At the r2SCAN+rVV10 level, a freestanding HfO2 membrane with (101) faces and 6 cation layers, derived from the tetragonal P42/nmc polymorph (indexed on a 3.6 × 3.6 × 5.2 Å cell, bare, doped with 1 Mg for Hf and 1 O vacancy per 45 Å² cell, dopants in the outermost cation layer) (remark: not checked against measurements; includes the doped film's leaving its phase) shows a solution energy (taking up rock-salt MgO and giving off monoclinic HfO2) of -0.879 eV per Mg and a change on doping in the vacuum-level step (face near the dopants minus far face) of 2.03 eV.